DFT results

amorphous multicomponent oxide with In, Ga and Zn cations in a mole ratio of 1:1:4, H atom (neighbours Zn at 1.75 Å (which has 2 O), In at 1.88 Å (5 O); nearest O at 2.55 and 2.62 Å) at an O vacancy holding one H (charge -1; as H on metal; the missing O was bonded to 1 In and 2 Zn; nearest metals Zn at 1.6 Å, Zn at 1.8 Å, In at 1.8 Å, In at 2.8 Å and Zn at 2.8 Å)
functional: HSE06 on r2SCAN geometries
remark: such values missed their lab check, which had only other elements; a learned potential made the glass; metals trap two of the electrons, and in HSE06 such forms are almost never as stable as charge +1
quadrupole coupling C_Q of ²H: 0.046 MHz
field-gradient asymmetry η: 0.57